{"compound": "amorphous mixed oxide of indium, gallium and zinc in the atomic proportions 2:1:3", "system": "Zn atom (bonded to 4 O; 3.78 Å from the defect) at interstitial H (charge -1; as a hydroxyl; nearest metals Zn at 2.1 Å, Zn at 2.3 Å, Zn at 2.4 Å, In at 2.5 Å and In at 2.7 Å)", "method": "LAK on r2SCAN geometries", "remark": "such values missed their lab check; a learned potential made the glass; the structure isn't a minimum in HSE06; metals trap two of the electrons, and in HSE06 such forms are almost never as stable as charge +1; includes a lasting rearrangement of the glass", "⁶⁷Zn quadrupolar coupling constant C_Q [MHz]": 22.2}
{"compound": "amorphous mixed oxide of indium, gallium and zinc in the atomic proportions 5:1:3", "system": "Zn atom (bonded to 4 O; 2.59 Å from the defect) at interstitial H (charge +1; as a hydroxyl; nearest metals Zn at 2.4 Å, Ga at 2.4 Å, In at 2.4 Å, In at 2.5 Å and Zn at 2.6 Å)", "method": "HSE06 on r2SCAN geometries", "remark": "such values missed their lab check; a learned potential made the glass", "⁶⁷Zn quadrupolar coupling constant C_Q [MHz]": -19.4}
{"compound": "a-GaZnO (Ga:Zn = 1:1)", "system": "Zn atom (bonded to 4 O; 3.49 Å from the defect) at an O vacancy with one H 2.5 Å away (charge -1; as H on metal; the missing O was bonded to 1 Ga and 2 Zn; the metals nearest to the vacant site are Ga at 1.6 Å, Zn at 1.7 Å, Zn at 2.2 Å, Ga at 2.9 Å and Ga at 3.3 Å)", "method": "HSE06 on r2SCAN geometries", "remark": "such values missed their lab check; a learned potential made the glass; metals trap two of the electrons", "⁶⁷Zn quadrupolar coupling constant C_Q [MHz]": 23.9}
{"compound": "amorphous mixed oxide of indium, gallium and zinc in the atomic proportions 1:3:6", "system": "Zn atom (bonded to 4 O; 3.04 Å from the defect) at interstitial H (charge +1; as a hydroxyl; nearest metals Ga at 2.5 Å, Zn at 2.6 Å, In at 3.0 Å, Zn at 3.0 Å and Zn at 3.1 Å)", "method": "LAK on r2SCAN geometries", "remark": "such values missed their lab check; a learned potential made the glass", "⁶⁷Zn quadrupolar coupling constant C_Q [MHz]": -24.3}
{"compound": "a-InZnO (In:Zn = 1:1)", "system": "Zn atom (bonded to 4 O; 3.02 Å from the defect) at an O vacancy holding one H (charge -1; as H on metal; the missing O was bonded to 1 In and 2 Zn; nearest metals Zn at 1.7 Å, Zn at 1.9 Å, In at 2.1 Å, Zn at 3.3 Å and Zn at 3.5 Å)", "method": "r2SCAN meta-GGA", "remark": "such values missed their lab check; a learned potential made the glass; it may ionize in a larger cell; metals trap two of the electrons, and in HSE06 such forms are almost never as stable as charge +1", "⁶⁷Zn quadrupolar coupling constant C_Q [MHz]": 26.1, "asymmetry parameter η of the electric field gradient tensor": 0.60}
{"compound": "a-GaZnO (Ga:Zn = 5:1)", "system": "Zn atom (bonded to 4 O; 3.76 Å from the defect) at an O vacancy with one H 2.1 Å away (charge -1; as H on metal; the missing O was bonded to 3 Ga; the metals nearest to the vacant site are Ga at 1.5 Å, Ga at 1.7 Å, Ga at 2.5 Å, Ga at 3.5 Å and Zn at 3.5 Å)", "method": "r2SCAN meta-GGA", "remark": "such values missed their lab check; a learned potential made the glass; metals trap two of the electrons", "⁶⁷Zn quadrupolar coupling constant C_Q [MHz]": 28.3, "asymmetry parameter η of the electric field gradient tensor": 0.66}
{"compound": "a-GaZnO (Ga:Zn = 2:1)", "system": "Zn atom (bonded to 4 O; 3.58 Å from the defect) at an O vacancy holding one H (charge +1; as H on metal; the missing O was bonded to 3 Ga; nearest metals Ga at 1.8 Å, Ga at 1.9 Å, Ga at 2.9 Å, Ga at 3.5 Å and Zn at 3.5 Å)", "method": "r2SCAN meta-GGA", "remark": "such values missed their lab check; a learned potential made the glass", "⁶⁷Zn quadrupolar coupling constant C_Q [MHz]": -23.7, "asymmetry parameter η of the electric field gradient tensor": 0.63}
{"compound": "amorphous mixed oxide of indium, gallium and zinc in the atomic proportions 1:3:2", "system": "Zn atom (bonded to 4 O; 2.14 Å from the defect) at an O vacancy (charge +2; the missing O was bonded to 1 In, 1 Ga and 2 Zn; nearest metals Ga at 2.0 Å, Zn at 2.1 Å, Zn at 2.5 Å, In at 2.7 Å and Ga at 3.5 Å)", "method": "r2SCAN meta-GGA", "remark": "such values missed their lab check; a learned potential made the glass; includes a lasting rearrangement of the glass", "⁶⁷Zn quadrupolar coupling constant C_Q [MHz]": 29.7, "asymmetry parameter η of the electric field gradient tensor": 0.27}